First-principles data

LDA run on Co₂La₃Ge₄ (C2/m), point defect As_{Ge} (3-fold site), 1 in 12 (remark: doubtful: it includes the strain energy of another functional's geometry) finished: substitution energy = -0.75 eV
r2SCAN run on Ni₂TiTaSr₂As₄ (C222) finished: volume = 20.5 Å³ per atom
rVV10 run on YZnPS (R-3m) (remark: without LO-TO splitting) finished: top optical phonon = 290 cm⁻¹
r2SCAN run on ordered CuIn₀.₅Ga₀.₅Te₂ (I-42m) finished: lattice constant a = 6.145 Å, lattice constant c = 12.20 Å
r²SCAN+D3(BJ) run on Ga2Al2NP3 (R3m), (11-20) surface, 7.3 Å film finished: ionization potential = 5.73 eV
r²SCAN+D3(BJ) run on Nb3Ga2C (P4132), (001) surface, 8.8 Å film finished: surface energy = 3.00 J/m²
rev-vdW-DF2 run on CdI2-type HfTe₂, point defect Ge_{Te}, 1 in 18 finished: substitution energy = 2.17 eV
PBEsol run on Zr2TaMoC4 (P1), neutral Ta-on-Mo antisite, 32-atom cell, from the pure elements finished: defect formation energy = -1.59 eV
optPBE-vdW run on Ta₂HfTe₆ (C2/m) (remark: without LO-TO splitting) finished: top optical phonon = 196 cm⁻¹
PBEsol run on UPS (P4/nmm), point defect Sb_{S}, 12.5% Sb finished: lattice constant a = 3.772 Å, lattice constant c = 7.746 Å, mean distance from the doped site to its 5 nearest neighbours = 2.926 Å, change in volume per atom = 2.910 %
BEEF-vdW run on AlW₃ (Pm-3n), point defect In_{Al}, 1 in 8 finished: density of states within about 0.4 eV of the Fermi level = 0.399 states/eV per atom
HSE06 run on Pt2Al (Fm-3m), Pd substituting for Pt, 1 in 16 finished: substitution energy = 0.13 eV